PBEsol gives yttrium tantalate (YTaO4) (P-4m2) a hole mass (harmonic mean over directions) of 1.331 m_e.
PW91 gives GaYN2 (R-3m) a hole mass (harmonic mean over directions) of 0.695 m_e.